{"compound": "W₂GaCuO₈", "space_group": "C2/c, No. 15", "system": "F atom occupying an O lattice site (next to 1 Cu and 2 W), 1 in 32", "method": "r2SCAN", "ΔE_sub [eV]": 0.4}